Computed values

r2SCAN + SOC predicts that conduction electrons in Cs2TeO3 (space group #150) has a highest power factor over relaxation time (300 K) of 10 ×10¹⁰ W/(m K² s), a highest power factor over relaxation time (600 K) of 18 ×10¹⁰ W/(m K² s) and a highest power factor over relaxation time (900 K) of 20 ×10¹⁰ W/(m K² s).
HSE06 + SOC predicts that conduction electrons in SnAg2CaS4 (space group #121) has a highest power factor over relaxation time (300 K) of 2.1 ×10¹⁰ W/(m K² s), a highest power factor over relaxation time (600 K) of 5.6 ×10¹⁰ W/(m K² s) and a highest power factor over relaxation time (900 K) of 9.8 ×10¹⁰ W/(m K² s).